Calculated properties

## BiCu3Mg2O6 (space group R-3c)
HSE06 with spin-orbit coupling, on the junction's k-mesh results
calculated band gap of the junction's crystal, with spin-orbit coupling: 1.11 eV